DFT (r2SCAN) predicts that V2Al [I4/mmm] has an average volume per atom of 14 Å3/atom.
DFT (r2SCAN) predicts that AlB3C3 [Pnma] has a computed direct band gap of 1.25 eV.